Calculated properties

According to PBEsol, diffusion of the interstitial N along the Σ9 (221)[1-10] symmetric tilt grain boundary in CsCl-type RuAl (remark: not checked against measurements) has a diffusion barrier along [1-10] of 1.44 eV, a diffusion barrier along [11-4] of 1.99 eV, a minimum migration barrier over directions, relative to the bulk value of -0.36 eV and a migration barrier in the easiest direction minus the bulk's, plus the segregation energy of -1.04 eV.

At the PBEsol on r²SCAN geometries level, Nb diffusing interstitially in NiSi in Pnma, #62 (c > a > b) (remark: not checked against measurements; the whole cell distorts, so it may depend on the cell's size) shows a diffusion barrier along [010] of 2.42 eV, a migration barrier within the (001) plane of 2.75 eV, a barrier to long-range 3D migration of 2.75 eV, a formation energy of the highest transition state for Nb migration, referenced to bulk Nb of 4.97 eV and a diffusion barrier between interstitial sites, excluding paths that rest on a host atom's site of 1.33 eV.

According to PBEsol on r²SCAN geometries, Ti migration by the vacancy mechanism in Pd2Si in P-62m (on Pd's site, paired with a vacancy of Pd) (remark: not checked against measurements; activation energies built on it missed their lab check) has a migration barrier within the (001) plane of 1.53 eV and a highest saddle-point energy for solute jumps, relative to the most stable solute–vacancy pair of 1.53 eV.

At the PBEsol level, vacancy-assisted diffusion of substitutional Zn on Ni sites in fcc Ni (path: the lowest for long-range travel) shows an activation barrier for hopping of 1.26 eV.